Simulation summary

## LaZn2Ga5 in Immm
r2SCAN results
450 nm reflectance: 71 %
550 nm reflectance: 73 %
633 nm reflectance: 74 %
650 nm reflectance: 74 %

## tetragonal Ca-Sc-Pt-Ga compound CaScPt₂Ga in I4̄m2
r2SCAN results
450 nm reflectance: 35 %
550 nm reflectance: 39 %
633 nm reflectance: 42 %
650 nm reflectance: 43 %

## tetragonal La-Ag-Ga compound LaAgGa₃ in I4̄m2
r2SCAN results
450 nm reflectance: 58 %
550 nm reflectance: 58 %
633 nm reflectance: 55 %
650 nm reflectance: 54 %

## tetragonal Ag-Ga-Sn compound AgGaSn₂ in P4/mmm
r2SCAN results
450 nm reflectance: 81 %
550 nm reflectance: 83 %
633 nm reflectance: 80 %
650 nm reflectance: 80 %

## Ba2Al3Ge in Pmm2
r2SCAN results
450 nm reflectance: 44 %
550 nm reflectance: 38 %
633 nm reflectance: 42 %
650 nm reflectance: 42 %

## tetragonal yttrium scandium tin oxide Y₂Sc₂Sn₂O in I4/mmm
r2SCAN results
450 nm reflectance: 37 %
550 nm reflectance: 48 %
633 nm reflectance: 46 %
650 nm reflectance: 45 %

## tetragonal Sc-Ni-Au compound Sc₅NiAu₄ in P4/mmm
r2SCAN results
450 nm reflectance: 30 %
550 nm reflectance: 30 %
633 nm reflectance: 44 %
650 nm reflectance: 46 %

## Sn5GeSb4 in I4/mmm
r²SCAN+rVV10 results
450 nm reflectance: 86 %
550 nm reflectance: 86 %
633 nm reflectance: 85 %
650 nm reflectance: 85 %

## tetragonal Ni-Au-Zn compound NiAuZn in I4mm
r2SCAN results
450 nm reflectance: 49 %
550 nm reflectance: 53 %
633 nm reflectance: 60 %
650 nm reflectance: 61 %

## La2RhCu3Sn4 in P-4m2
r2SCAN results
450 nm reflectance: 44 %
550 nm reflectance: 54 %
633 nm reflectance: 56 %
650 nm reflectance: 56 %

## monoclinic Mg-Ni-Ag compound Mg₈NiAg₂ in C2/m
r2SCAN results
450 nm reflectance: 76 %
550 nm reflectance: 78 %
633 nm reflectance: 76 %
650 nm reflectance: 75 %

## Hf₃SnC₂ MAX phase
r2SCAN results
450 nm reflectance: 47 %
550 nm reflectance: 49 %
633 nm reflectance: 53 %
650 nm reflectance: 54 %

## rhombohedral barium copper silicide BaCu₁₂Si₆ in R3̄m
r2SCAN results
450 nm reflectance: 49 %
550 nm reflectance: 54 %
633 nm reflectance: 53 %
650 nm reflectance: 53 %

## orthorhombic La-Ag-Au compound La₂AgAu in Pmn2₁
r2SCAN results
450 nm reflectance: 46 %
550 nm reflectance: 55 %
633 nm reflectance: 62 %
650 nm reflectance: 62 %

## rhombohedral Sr-Ca-Mg compound SrCa₂Mg₉ in R3̄m
r2SCAN results
450 nm reflectance: 72 %
550 nm reflectance: 72 %
633 nm reflectance: 74 %
650 nm reflectance: 75 %

## monoclinic tantalum telluride TaTe₃ in P2₁/m
r²SCAN+rVV10 results
450 nm reflectance: 42 %
550 nm reflectance: 44 %
633 nm reflectance: 46 %
650 nm reflectance: 45 %

## cubic Ga₄As₃N in P4̄3m
r2SCAN results
450 nm reflectance: 34 %
550 nm reflectance: 29 %
633 nm reflectance: 28 %
650 nm reflectance: 28 %

## orthorhombic calcium silicide Ca₃Si in Pnma
r2SCAN results
450 nm reflectance: 48 %
550 nm reflectance: 55 %
633 nm reflectance: 55 %
650 nm reflectance: 55 %

## tetragonal chromium arsenide Cr₂As in P4/nmm
r2SCAN results
450 nm reflectance: 42 %
550 nm reflectance: 44 %
633 nm reflectance: 40 %
650 nm reflectance: 40 %

## monoclinic La-Pd-Cu compound La₂Pd₂Cu₃ in C2/m
r2SCAN results
450 nm reflectance: 46 %
550 nm reflectance: 52 %
633 nm reflectance: 57 %
650 nm reflectance: 59 %

## Ti3NbAl2C2 in P3m1
r2SCAN results
450 nm reflectance: 48 %
550 nm reflectance: 42 %
633 nm reflectance: 45 %
650 nm reflectance: 45 %

## tetragonal Ca-Mg-Zn compound Ca₃Mg₂Zn in P4/mmm
r2SCAN results
450 nm reflectance: 59 %
550 nm reflectance: 61 %
633 nm reflectance: 61 %
650 nm reflectance: 62 %

## tetragonal Pd-Cu-Al compound Pd₁₂Cu₃Al in P4/mmm
r2SCAN results
450 nm reflectance: 62 %
550 nm reflectance: 66 %
633 nm reflectance: 69 %
650 nm reflectance: 69 %

## tetragonal La-Ni-Au-Ga compound La₂Ni₃AuGa₄ in P4̄m2
r2SCAN results
450 nm reflectance: 48 %
550 nm reflectance: 56 %
633 nm reflectance: 59 %
650 nm reflectance: 60 %

## tetragonal lanthanum nickel arsenide LaNiAs₂ in I4̄m2
r2SCAN results
450 nm reflectance: 38 %
550 nm reflectance: 47 %
633 nm reflectance: 44 %
650 nm reflectance: 45 %

## tetragonal Sr-La-Ag compound SrLa₂Ag₃ in P4/mmm
r2SCAN results
450 nm reflectance: 41 %
550 nm reflectance: 51 %
633 nm reflectance: 52 %
650 nm reflectance: 52 %

## tetragonal Sc-Cu-Ag compound ScCuAg in P4/mmm
r2SCAN results
450 nm reflectance: 45 %
550 nm reflectance: 49 %
633 nm reflectance: 45 %
650 nm reflectance: 45 %

## CaNiAs2 in I-4m2
r2SCAN results
450 nm reflectance: 43 %
550 nm reflectance: 42 %
633 nm reflectance: 38 %
650 nm reflectance: 36 %

## tetragonal Rh-Ir compound Rh₄Ir₅ in I4/mmm
r2SCAN results
450 nm reflectance: 77 %
550 nm reflectance: 79 %
633 nm reflectance: 78 %
650 nm reflectance: 78 %

## TiCu4Zn in F-43m
r2SCAN results
450 nm reflectance: 71 %
550 nm reflectance: 59 %
633 nm reflectance: 60 %
650 nm reflectance: 60 %

## tetragonal Sc-Mg-Pd compound Sc₃MgPd₄ in I4/mmm
r2SCAN results
450 nm reflectance: 32 %
550 nm reflectance: 37 %
633 nm reflectance: 60 %
650 nm reflectance: 66 %

## hexagonal scandium indium carbide Sc₂InC in P6₃/mmc
r2SCAN results
450 nm reflectance: 39 %
550 nm reflectance: 47 %
633 nm reflectance: 52 %
650 nm reflectance: 52 %